First-principles data

harmonic transition-state theory on RPBE//rev-vdW-DF2 run on the reaction CCCCC* → CCC* + C2* on Si-terminated CoSi2(111) (remark: the surface itself rearranges) finished: 200 °C forward rate constant, log10(k/s⁻¹) = -2.3, 300 °C forward rate constant, log10(k/s⁻¹) = 0.5, 400 °C forward rate constant, log10(k/s⁻¹) = 2.5, log10 of the reverse rate coefficient in s⁻¹ per surface site at 300 °C, for unit coverages of the reacting species = 7.4